DFT results

| Compound | Space group | Method | Average force constant of the K atoms from the r2SCAN meta-GGA [N/m] |
|---|---|---|---|
| hexagonal KNbS₂ | P6₃/mmc, no. 194 | r2SCAN, harmonic | 50 |